Computed values

Pt5Ni4(100) surface (C2/m), film 8.0 angstroms in thickness | PBEsol+DMFT | highest long-lived on-site d-electron moment in the paramagnetic (PM) phase 0.672 μ_B | largest equal-time local magnetic moment of any d shell 1.071 μ_B | ratio of the quasiparticle effective mass to the band mass 1.954
Ti3Se(100) surface (I-4), film 10.1 angstroms in thickness | PBEsol+DMFT | highest long-lived on-site d-electron moment in the paramagnetic (PM) phase 0.527 μ_B | largest equal-time local magnetic moment of any d shell 1.763 μ_B | ratio of the quasiparticle effective mass to the band mass 1.302